{"compound": "a-Al₂O₃-coated a-In₃GaZn₂O₈", "system": "O atom (bonded to 1 Al at 1.86 Å and 2 In at 2.02 to 2.15 Å; 4.6 Å from the defect's centre; 0.6 Å into the amorphous In3GaZn2O8 from the interface) at an O vacancy (charge 0; 1.2 Å into the amorphous Al2O3 from the interface) in a stack", "method": "r²SCAN ΔSCF on HSE06 geometries", "remark": "atoms' shifts narrowly missed their lab check; one small model of the interface", "O 1s core-level shift with respect to the mean binding energy in the interior of a-In₃GaZn₂O₈ without the defect [eV]": -0.39}
{"compound": "cobalt", "space_group": "Fm-3m", "system": "open step along [11-2] on the (111) surface, non-reconstructed (354) vicinal slab, 1 ML step height, 9.8 Å terrace width", "method": "PBEsol", "remark": "the same calculation in r2SCAN+rVV10 missed its lab check", "step formation energy E_step per unit cell along the step [meV]": 956, "step formation energy β per unit length [meV/Å]": 225.4}
{"compound": "theta-aluminum oxide", "space_group": "C2/m", "system": "H-H pair (Hᵢ–Hᵢ), charge -1, spin 1/2, about C1 symmetry, nucleus: O with 3 Al at 1.77 to 1.88 Å, 2.26 Å from the atom with the most spin", "method": "HSE06", "remark": "this charge is never the stable one", "¹⁷O isotropic hyperfine coupling constant [MHz]": -36.3, "electron–nuclear dipolar coupling constant T for ¹⁷O (A∥ = A_iso + 2T) [MHz]": -6.56, "eQV_zz/h at the ¹⁷O nucleus [MHz]": 2.96, "η": 0.16, "Voronoi spin population of the atom [electrons]": 0.037, "site-projected net spin of s character (PAW sphere) [electrons]": 0.004}
{"compound": "Ge(110) terminated with one F per outermost Ge atom", "system": "etch step F(g) → F (on the site's own Ge), with the surface's Ge-Ge parted (the first reaction of F• near the Ge-Ge back bond of (*Ge)(*GeF)GeF2; once the site has reacted with 1 F2), 1.36 nm² supercell", "method": "r²SCAN+rVV10", "remark": "not checked against measurements", "reaction energy referenced to the separated reactants [eV]": -3.31}
{"compound": "one Os adatom on pristine θ-TaN(0001) with Ta termination", "method": "rev-vdW-DF2", "shortest distance to an Ta atom at the most stable adsorption site [Å]": 2.49, "adatom height at the lowest-energy site, relative to the outermost atom of the clean surface [Å]": 1.85, "atoms-in-molecules (AIM) charge at the lowest-energy site [e]": -0.96, "absolute value of the Hirshfeld-projected spin moment on the adatom, most stable site [μB]": 0.00}
{"compound": "amorphous In-Ga-Zn oxide (In:Ga:Zn = 2:3:1)", "system": "In atom (bonded to 5 O and 1 H; to 6 O without the defect; 2.16 Å from the defect) at interstitial H (charge -1; as H on metal; nearest metals Ga at 1.7 Å, In at 2.2 Å, Ga at 2.8 Å, Zn at 2.9 Å and In at 3.0 Å)", "method": "HSE06 on r²SCAN geometries", "remark": "such values missed their lab check, which had only other elements; a learned potential made the glass; usually not the lowest form at this charge; includes a lasting rearrangement of the glass", "¹¹⁵In C_Q [MHz]": 113}
{"compound": "SiH₂I₂ on Ni/Si-terminated NiSi(111) + 1.9 Me-amd/nm² precoverage", "system": "1.54 nm² cell, Me-amd: N,N'-dimethylacetamidinate", "method": "r²SCAN+rVV10//rev-vdW-DF2", "remark": "the same calculation in rev-vdW-DF2 missed its lab check on clean surfaces; a pose with a barely broken bond is lower; an adsorbed state may be short-lived; it may split as it lands; the search may have missed a lower arrangement of the layer; the clean surface's cell may differ in width; it binds differently on the clean surface", "ΔΔE_ads vs. clean surface (positive = weaker binding) [eV]": 0.08}
{"compound": "aluminum nitride", "system": "Si-Ga pair (SiAl–GaAl), most stable configuration of each charge state", "method": "r2SCAN", "remark": "not checked against measurements", "minimum principal component of the elastic dipole tensor, charge state +1, Fermi level at the valence band maximum (positive for expansion) [eV]": -5.9, "second-largest principal value of the elastic dipole tensor Pij at q = +1 with the Fermi level at the valence band edge (positive sign for expansion) [eV]": -5.7, "maximum principal elastic dipole, charge +1, EF − E_VBM = 0 (positive for expansion) [eV]": 5.1}